Calculated properties

With binary-encounter-Bethe (BEB) theory on G0W0 levels//ωB97X-D3(BJ), we obtain for gaseous NbMe2 (name: dimethylniobium) (remark: not checked against measurements) a total electron-impact ionization cross section at 50 eV of 13.8 Å², a total electron-impact ionization cross section at 70 eV of 14.0 Å², a total electron-impact ionization cross section at 100 eV of 13.2 Å², a total electron-impact ionization cross section at 200 eV of 10.1 Å², a total electron-impact ionization cross section at 500 eV of 5.76 Å² and a total electron-impact ionization cross section at 1000 eV of 3.46 Å².

With binary-encounter-Bethe (BEB) theory on G0W0 levels//ωB97X-D3(BJ), we obtain for gaseous Ta(OEt)4 (name: tetraethoxotantalum) (remark: not checked against measurements) a total electron-impact ionization cross section at 50 eV of 34.2 Å², a total electron-impact ionization cross section at 70 eV of 36.6 Å², a total electron-impact ionization cross section at 100 eV of 36.0 Å², a total electron-impact ionization cross section at 200 eV of 29.0 Å², a total electron-impact ionization cross section at 500 eV of 17.3 Å² and a total electron-impact ionization cross section at 1000 eV of 10.5 Å².

Calculations on gaseous Ni(CO)(N2) (name: carbonyl(dinitrogen)nickel) with binary-encounter-Bethe (BEB) theory on G0W0 levels//ωB97X-D3(BJ) (remark: not checked against measurements) yield a total electron-impact ionization cross section at 50 eV of 9.61 Å², a total electron-impact ionization cross section at 70 eV of 10.7 Å², a total electron-impact ionization cross section at 100 eV of 11.2 Å², a total electron-impact ionization cross section at 200 eV of 10.1 Å², a total electron-impact ionization cross section at 500 eV of 6.82 Å² and a total electron-impact ionization cross section at 1000 eV of 4.41 Å².

Calculations on gaseous RhCp(C2H4)2 (name: (cyclopentadienyl)bis(ethylene)rhodium) with binary-encounter-Bethe (BEB) theory on G0W0 levels//ωB97X-D3(BJ) (remark: not checked against measurements) yield a total electron-impact ionization cross section at 50 eV of 30.5 Å², a total electron-impact ionization cross section at 70 eV of 31.8 Å², a total electron-impact ionization cross section at 100 eV of 30.7 Å², a total electron-impact ionization cross section at 200 eV of 24.2 Å², a total electron-impact ionization cross section at 500 eV of 14.2 Å² and a total electron-impact ionization cross section at 1000 eV of 8.57 Å².

With binary-encounter-Bethe (BEB) theory on G0W0 levels//ωB97X-D3(BJ), we obtain for gaseous Cr(CO)4(NH3) (name: amminetetracarbonylchromium) (remark: not checked against measurements) a total electron-impact ionization cross section at 50 eV of 18.4 Å², a total electron-impact ionization cross section at 70 eV of 20.3 Å², a total electron-impact ionization cross section at 100 eV of 20.6 Å², a total electron-impact ionization cross section at 200 eV of 17.6 Å², a total electron-impact ionization cross section at 500 eV of 10.9 Å² and a total electron-impact ionization cross section at 1000 eV of 6.81 Å².

Calculations on gaseous Zr(NMe2)3 (name: tris(dimethylamido)zirconium) with binary-encounter-Bethe (BEB) theory on G0W0 levels//ωB97X-D3(BJ) (remark: not checked against measurements) yield a total electron-impact ionization cross section at 50 eV of 31.4 Å², a total electron-impact ionization cross section at 70 eV of 32.8 Å², a total electron-impact ionization cross section at 100 eV of 31.6 Å², a total electron-impact ionization cross section at 200 eV of 24.7 Å², a total electron-impact ionization cross section at 500 eV of 14.4 Å² and a total electron-impact ionization cross section at 1000 eV of 8.67 Å².

Calculations on gaseous AlH(NMe2) (name: (dimethylamido)hydridoaluminium) with binary-encounter-Bethe (BEB) theory on G0W0 levels//ωB97X-D3(BJ) (remark: not checked against measurements) yield a total electron-impact ionization cross section at 50 eV of 12.2 Å², a total electron-impact ionization cross section at 70 eV of 12.5 Å², a total electron-impact ionization cross section at 100 eV of 11.9 Å², a total electron-impact ionization cross section at 200 eV of 9.09 Å², a total electron-impact ionization cross section at 500 eV of 5.20 Å² and a total electron-impact ionization cross section at 1000 eV of 3.12 Å².

With binary-encounter-Bethe (BEB) theory on G0W0 levels//ωB97X-D3(BJ), we obtain for gaseous Ni(dmae)2 (name: bis(2-dimethylaminoethoxo)nickel) (remark: not checked against measurements) a total electron-impact ionization cross section at 50 eV of 33.8 Å², a total electron-impact ionization cross section at 70 eV of 36.5 Å², a total electron-impact ionization cross section at 100 eV of 36.3 Å², a total electron-impact ionization cross section at 200 eV of 30.2 Å², a total electron-impact ionization cross section at 500 eV of 18.6 Å² and a total electron-impact ionization cross section at 1000 eV of 11.5 Å².

Calculations on gaseous SiMe2(SH) (name: dimethyl(sulfanyl)silicon) with binary-encounter-Bethe (BEB) theory on G0W0 levels//ωB97X-D3(BJ) (remark: not checked against measurements) yield a total electron-impact ionization cross section at 50 eV of 14.2 Å², a total electron-impact ionization cross section at 70 eV of 14.5 Å², a total electron-impact ionization cross section at 100 eV of 13.6 Å², a total electron-impact ionization cross section at 200 eV of 10.2 Å², a total electron-impact ionization cross section at 500 eV of 5.76 Å² and a total electron-impact ionization cross section at 1000 eV of 3.43 Å².

With binary-encounter-Bethe (BEB) theory on G0W0 levels//ωB97X-D3(BJ), we obtain for gaseous ZrH(iPr)3 (name: hydridotriisopropylzirconium) (remark: not checked against measurements) a total electron-impact ionization cross section at 50 eV of 33.2 Å², a total electron-impact ionization cross section at 70 eV of 34.4 Å², a total electron-impact ionization cross section at 100 eV of 33.0 Å², a total electron-impact ionization cross section at 200 eV of 25.5 Å², a total electron-impact ionization cross section at 500 eV of 14.7 Å² and a total electron-impact ionization cross section at 1000 eV of 8.84 Å².

With binary-encounter-Bethe (BEB) theory on G0W0 levels//ωB97X-D3(BJ), we obtain for gaseous Ti(NH2) (name: amidotitanium) (remark: not checked against measurements) a total electron-impact ionization cross section at 50 eV of 8.44 Å², a total electron-impact ionization cross section at 70 eV of 8.56 Å², a total electron-impact ionization cross section at 100 eV of 8.16 Å², a total electron-impact ionization cross section at 200 eV of 6.43 Å², a total electron-impact ionization cross section at 500 eV of 3.80 Å² and a total electron-impact ionization cross section at 1000 eV of 2.31 Å².

With binary-encounter-Bethe (BEB) theory on G0W0 levels//ωB97X-D3(BJ), we obtain for gaseous SnMe2(vinyl) (name: dimethyl(vinyl)tin) (remark: not checked against measurements) a total electron-impact ionization cross section at 50 eV of 16.2 Å², a total electron-impact ionization cross section at 70 eV of 16.6 Å², a total electron-impact ionization cross section at 100 eV of 15.7 Å², a total electron-impact ionization cross section at 200 eV of 11.9 Å², a total electron-impact ionization cross section at 500 eV of 6.74 Å² and a total electron-impact ionization cross section at 1000 eV of 4.03 Å².